First-principles data

MgTiN2 [R-3m]
functional: HSE06 hybrid DFT
calculated smallest valence-to-conduction band gap at the same k-point: 2.555 eV

cubic SnO₂ [#205], [110]–[001] shear strain: +0.75%
functional: HISS
calculated smallest valence-to-conduction band gap at the same k-point: 4.215 eV
strain energy per atom: 0.266 meV per atom
τ: 1.060 GPa
experiment: unstrained SnO2 (P42/mnm): band gap = 3.5 eV (approximate)